First-principles data

* reduced-density amorphous InGaZnO4 (ρ = 4.75 g cm⁻³), Ga atom (neighbours O at 1.82, 1.86, 1.87 and 1.89 Å; nearest metal In at 2.96 Å; 2.83 Å from the defect) at interstitial H (charge +1; as a hydroxyl; nearest metals In at 2.6 Å, In at 2.6 Å, Ga at 2.8 Å, Zn at 3.4 Å and In at 3.5 Å): HSE06 ΔSCF on r2SCAN geometries (remark: not checked against measurements; a learned potential made the glass; without the cell's charged background, about 0.2 eV higher per unit of positive charge) Ga 2p core-level binding energy shift relative to the Ga average in the defect-free film 0.21 eV